When tetrakis(tert-butoxo)hafnium adsorbed on a full inhibitor layer of butanal (bound by butanal → C4H7O* + ½ H2; 4.0 per nm²) on bare W(110) (1.48 nm² cell, gas at 10 Pa) is calculated with transition-state theory on optB88-vdW//r2SCAN+rVV10 (remark: not checked against measurements; with estimated vibrations), the log10 of the equilibrium fractional coverage by the intact molecule, ignoring reactions (250 °C) is -7.8.
When acetic acid adsorbed on OH/NH-covered β-Si3N4(0001), with 6.0 OH nm⁻² and 6.0 NH nm⁻² (surface cell area 1.50 nm², p = 10 Pa) is calculated with transition-state theory on optB88-vdW//r2SCAN+rVV10 (remark: not checked against measurements; the slab has a lower form), the log10 of the equilibrium fractional coverage by the intact molecule, ignoring reactions (250 °C) is -5.2.
When tetrakis(tert-butoxo)hafnium adsorbed on a full inhibitor layer of (dimethylamino)trimethylsilane (bound by SiMe3(NMe2) → SiC5H14N* + ½ H2; 1.9 per nm²), less one molecule per cell, on Ru (0001), bare (surface cell area 1.57 nm², p = 10 Pa) is calculated with transition-state theory on rev-vdW-DF2//r2SCAN+rVV10 (remark: not checked against measurements; the inhibitors move aside, over an unknown barrier; with estimated vibrations), the log10 of the equilibrium fractional coverage by the intact molecule, ignoring reactions (250 °C) is -8.6.
We ran transition-state theory on optB88-vdW//r2SCAN+rVV10 on (cyclopentadienyl)indium adsorbed on amorphous SiO2 with 4.1×10¹⁴ OH/cm² (surface cell area 1.45 nm², p = 10 Pa) (remark: not checked against measurements; one patch of a glass that a learned potential made; the reference surface relaxed to a lower form; the slab has a lower form) and found that its log10 of the equilibrium fractional coverage by the intact molecule, ignoring reactions (250 °C) is -3.0.
We ran transition-state theory on r2SCAN+rVV10 on Mo(CO)6 adsorbed on a full inhibitor layer of isopropanol (bound by iPrOH + OH* → C3H7O* + H2O; 3.6 per nm²) on amorphous Al2O3 with 7.2×10¹⁴ OH/cm² (surface cell area 1.11 nm², p = 10 Pa) (remark: not checked against measurements; one patch of a glass that a learned potential made; the slab has a lower form; with estimated vibrations) and found that its log10 of the equilibrium fractional coverage by the intact molecule, ignoring reactions (250 °C) is -8.5.
We ran transition-state theory on r2SCAN+rVV10 on MoOCl4 adsorbed on a full inhibitor layer of acetic acid (bound by AcOH → C2H3O2* + ½ H2; 5.6 per nm²) on TiN (100), bare (surface cell area 1.78 nm², p = 10 Pa) (remark: not checked against measurements; each molecule is taken to wait as the bound ion; the adsorbed precursor is ionized, so this holds only at about one per cell; with estimated vibrations) and found that its log10 of the equilibrium fractional coverage by the intact molecule, ignoring reactions (400 °C) is 0.0.
We ran transition-state theory on r2SCAN+rVV10 on MoO2Cl2 adsorbed on a full inhibitor layer of 3-hexyne (bound by hexyne → C6H9* + ½ H2; 2.7 per nm²), less one molecule per cell, on Cu (111), bare (surface cell area 1.48 nm², p = 10 Pa) (remark: not checked against measurements; with estimated vibrations) and found that its log10 of the equilibrium fractional coverage by the intact molecule, ignoring reactions (400 °C) is -1.0.
We ran transition-state theory on r2SCAN+rVV10 on bis(ethylbenzene)molybdenum adsorbed on a full inhibitor layer of butylphosphonic acid (bound by BuPO3H2 → PC4H10O3* + ½ H2; 5.9 per nm²), less one molecule per cell, on Mo (110), bare (surface cell area 1.54 nm², p = 10 Pa) (remark: not checked against measurements; the reference layer relaxed to a lower form; with estimated vibrations) and found that its log10 of the equilibrium fractional coverage by the intact molecule, ignoring reactions (250 °C) is -10.0.
When tetrakis(dimethylamido)hafnium adsorbed on a full inhibitor layer of acetylacetone (enol) (bound by Hacac + OH* → C5H7O2* + H2O; 3.3 per nm²) on amorphous HfO2 with 6.7 OH per nm² (1.19 nm² cell, gas at 10 Pa) is calculated with transition-state theory on r2SCAN+rVV10 (remark: not checked against measurements; one patch of a glass that a learned potential made; with estimated vibrations), the log10 of the equilibrium fractional coverage by the intact molecule, ignoring reactions (250 °C) is -9.0.